Simulation summary

Task: estimate the DFT-PBEsol result for Ga3AlN2P2 (R3m).
Answer: bulk modulus B_0 111 GPa

Q: What does WC give for SrAg2S2 (No. 141)?
A: The m_e* is 0.32 m₀.